Within ωB97X-D3(BJ), the product adduct of the vapor-phase abstraction step WBr5 + GeH3 → WBr4 + GeH3Br (on the triplet surface) is found to have a ΔS(298 K, 1 bar) relative to separated reactants of -149.6 J/(mol K), a sum of Hirshfeld charges on the atoms of the first reactant of -0.21 e and a net spin population (α − β) on the first reactant moiety of 1.99.
Within ωB97X-D3(BJ), the pre-reactive complex in the gas-phase reaction of TaCl$_{5}$ with CH$_{3}$C(O)OH forming Ta(CH$_{3}$C(O)O)Cl$_{4}$ and HCl (singlet) is found to have a ΔS(298 K, 1 bar) relative to separated reactants of -162.8 J/(mol K) and a sum of Hirshfeld charges on the atoms of the first reactant of -0.24 e.